Simulation summary

crystal & symmetry & functional & net magnetization [μB/atom] \\
\hline
Al3BP4 & P-43m & r²SCAN & 0.00 \\
tetragonal Ag$_{2}$InBSe$_{4}$ & I$\bar{4}$ & r²SCAN & 0.00 \\
tetragonal ordered MgTe$_{0.2}$Se$_{0.8}$ & I$\bar{4}$m2 & r²SCAN+rVV10 & 0.00 \\
tetragonal ZnBeGe$_{2}$N$_{4}$ & I$\bar{4}$ & r²SCAN+rVV10 & 0.00 \\